Calculated properties

With r²SCAN+rVV10, we obtain for the (010) face of GaScS₃ [No. 36] an E_surf of 0.14 J/m².

With r²SCAN+rVV10, we obtain for Th3Sc3Zr4Pt7Au3Pb7Sn3 [R3m] a B0 of 117 GPa.

With r2SCAN, we obtain for the (113) surface of ScFeGa5 [P4/mmm] a workfunction of 4.21 eV.

With r²SCAN+rVV10, we obtain for In₄As₃S [No. 121] a heat of formation of -0.34 eV atom⁻¹.

Calculations on GaIr₂ [No. 55] with r2SCAN yield a mass density of 17.89 g/cm3, a signed distance to the hull of all other phases (positive above) of 26 meV atom⁻¹, a cohesive energy per atom of 5.96 eV atom⁻¹ and a N(EF) of 0.41 per eV per atom.

Calculations on Ta₅AuBiAg₅Cs₁₂Te₂₀Se₄ [No. 22] with r²SCAN+rVV10 yield a heat of formation of -0.76 eV atom⁻¹.

Calculations on a neutral oxygen vacancy (VO) in NbO₅As [No. 9] (O-rich) with r2SCAN yield an E_form of 2.30 eV.

Calculations on Ga₉CdHg₃Pd₃Ir₈ [No. 25] with r2SCAN yield a heat of formation of -0.39 eV atom⁻¹.